monoclinic HfO<sub>2</sub> [P2<sub>1</sub>/c], Ti dopant on a Hf site, q = -1, S = 1/2, approximately C1 symmetry / DD-PBE0 on HSE06 geometries / net spin magnetization summed over all Hf sites: 0.02 electrons / net spin magnetization summed over all O sites: 0.08 electrons / net spin magnetization summed over all Ti sites: 0.90 electrons